First-principles data

Task: estimate the revPBE result for Fe3Co2Ni7 (P-4m2).
Answer: net magnetic moment 1.3 μB per atom

Q: What does TPSS give for Li5PS4Cl2 (Amm2) (+0.75% uniaxial strain parallel to [010])?
A: The mean electron effective mass is 1.24 electron masses.

Task: estimate the r2SCAN meta-GGA result for AlPb2TaO6 (Pmm2) (constrained to the ScPb2TaO6 lattice) (remark: doubtful).
Answer: mean electron effective mass 0.51 electron masses

Q: What does DFT (PBE) give for ordered Ta0.5Nb0.5N (Imm2)?
A: The volume is 11 Å³ per atom.